With r2SCAN, we obtain for the (10-10) surface of CaSe (P63/mmc) an ionization potential of 5.3 eV.
Calculations on the (0001) surface of BiCuSe2 (P-3m1) with r²SCAN+rVV10 yield an ionization potential of 5.2 eV.
Calculations on a (101)-oriented Ba4AgHgGeSb surface (P4/mmm, no. 123) with r2SCAN yield an ionization potential of 2.5 eV.
With r2SCAN, we obtain for a (0001)-oriented PbO surface (R-3, no. 148) an ionization potential of 5.0 eV.